Computed values

With r2SCAN ΔSCF, we obtain for the C–C complex (C_O–C_O) in low quartz (silica) (charge 0, atom: C with 1 C at 1.39 Å and 2 Si at 1.87 to 1.89 Å, part of the defect) (remark: such values missed their lab check) a ΔEB(C 1s) relative to C_Si (q = 0) of -7.90 eV, an initial-state component of the C 1s XPS chemical shift, referenced to carbon substituting for silicon in the 0 charge state of -6.58 eV and a core-hole screening contribution to the C 1s binding-energy shift with respect to substitutional C_Si with charge 0 of -1.32 eV.
Calculations on As substituting for Si at the Σ11 (113)[1-10] symmetric tilt grain boundary in fluorite CoSi2 (one solute atom per 0.94 nm²) with r2SCAN (remark: not checked against measurements; the host has moments that may be an artifact; the fracture surfaces are metastable) yield a Δ(2γ_int) per solute atom in the Rice-Wang model, solute at its most stable site on either fracture surface (negative = embrittling) of -1.56 eV, a solute-induced change in work of separation, with the solute at its most stable site on either fracture surface of -0.27 J/m^2 and a free-surface segregation energy ΔE_seg^FS in CoSi₂, relative to the solute on a substitutional bulk site, for the most stable site on either fracture surface (negative = segregation favored) of -1.70 eV.
With PBEsol on r2SCAN+rVV10 geometries, we obtain for perovskite SrTiO3 ((111) film at 0% biaxial strain, space group R3c, pseudocubic axes a ≤ b ≤ c) (remark: not checked against measurements; its symmetry isn't settled) an average Born effective charge of O along the a axis of -3.24 e, a mean oxygen dynamical effective charge along the b axis of -3.24 e and a mean Born effective charge Z*cc of O of -3.24 e.
Calculations on Cu in place of one Mo atom 1.5 Å below the Si-terminated Mo3Si(110) surface (Cu relaxes off the site) with rev-vdW-DF2 yield a vertical position of Cu above the clean surface's outermost atoms of -0.18 Å, an off-site relaxation distance of copper of 1.35 Å, a r(Cu–nearest Si) of 2.29 Å, a r(Cu–nearest Mo) of 2.66 Å, a Bader charge of the copper atom of -0.28 e and a maximal displacement magnitude among host atoms of 0.14 Å.